{"compound": "c-BN:O (F-43m) with O_N on 3.12% of N sites, 2.7×10²¹ cm⁻³", "system": "periodic array of neutral dopants, at the undoped r2SCAN lattice, no spin-orbit coupling", "method": "HSE06 on r2SCAN geometries", "remark": "not checked against measurements", "spectral weight kept by the unfolded band (at the Fermi surface) [%]": 55, "share of the band on O (at the Fermi surface) [%]": 8.6, "share of the band on the replaced atom before doping (at the Fermi surface) [%]": 1.3}
{"compound": "Ga_Cd-doped wurtzite CdS (P63mc, 6.25% of Cd sites, 1.2×10²¹ cm⁻³)", "system": "periodic array of neutral dopants, at the undoped r2SCAN+rVV10 lattice, no spin-orbit coupling", "method": "TASK on r2SCAN geometries", "remark": "not checked against measurements", "spectral weight kept by the unfolded band (at the Fermi surface) [%]": 52, "share of the band on Ga (at the Fermi surface) [%]": 28, "share of the band on the replaced atom before doping (at the Fermi surface) [%]": 3.3}
{"compound": "BAs (F-43m) with Mg on 1.56% of the B sites (5.7×10²⁰ cm⁻³)", "system": "periodic array of neutral dopants, at the undoped r2SCAN lattice, no spin-orbit coupling", "method": "TASK on r2SCAN geometries", "remark": "not checked against measurements", "spectral weight kept by the unfolded band (at the Fermi surface) [%]": 69, "share of the band on Mg (at the Fermi surface) [%]": 1.9, "share of the band on the replaced atom before doping (at the Fermi surface) [%]": 0.7}
{"compound": "2H-phase MoTe2 (P63/mmc) with 2.08% Sb-for-Te substitution (dopant concentration 5.4×10²⁰ cm⁻³)", "system": "bulk layered crystal, periodic array of neutral dopants, at the undoped r2SCAN+rVV10 lattice, no spin-orbit coupling", "method": "r2SCAN on r2SCAN+rVV10 geometries", "remark": "not checked against measurements", "spectral weight kept by the unfolded band (at the Fermi surface) [%]": 55, "share of the band on Sb (at the Fermi surface) [%]": 8.9, "share of the band on the replaced atom before doping (at the Fermi surface) [%]": 0.6}
{"compound": "AlAs (F-43m) at 6.25% Si occupancy of the As site (1.4×10²¹ Si atoms per cm³)", "system": "periodic array of neutral dopants, at the undoped r2SCAN lattice, no spin-orbit coupling", "method": "HSE06 on r2SCAN geometries", "remark": "not checked against measurements", "spectral weight kept by the unfolded band (at the Fermi surface) [%]": 67, "share of the band on Si (at the Fermi surface) [%]": 14, "share of the band on the replaced atom before doping (at the Fermi surface) [%]": 5.1}